DFT results

When trigonal NaInSnF₆ (sodium indium tin fluoride) in P312 (under biaxial strain of +1% in the (0001) plane) is calculated with DFT-HSE06, the calculated band gap is 4.4 eV. When BaPdSbO6 in P312 is calculated with r²SCAN+rVV10, the calculated band gap is 0.0 eV. We ran HISS on rhombohedral ordered Sc₀.₄Ga₀.₄Al₀.₂N in R3m and found that its calculated band gap is 3.2 eV. When tetragonal NaGaTe₂ (sodium gallium telluride) in I4/mcm is calculated with DFT-HSE06, the calculated band gap is 0.9 eV.